PBEsol run on Ag3InSnBi (R3) finished: computed band gap = 0.00 eV
PBEsol run on GaInNa2Te4 (I-4, #82) finished: computed band gap = 1.37 eV
DD-r2SCANH run on Rb2AuCuSe2 (C2/m), +1% uniaxial strain along [100] finished: computed band gap = 3.10 eV
PBEsol run on CrMo2W (F-43m, #216), (001) biaxial strain, ε = -0.75% finished: computed band gap = 0.00 eV